Computed values

1. m-HfO2, W_i, net spin 1 μB at charge +5 and 0 μB at charge +4: DFT-r2SCAN (remark: the spin is unsure; an unsure charge correction; the host also self-traps holes; such energies were too low in their lab check) vertical emission energy for radiative hole capture at charge state +4 0.45 eV, vertical excitation energy from the VBM to the defect level, initial charge state +5 2.02 eV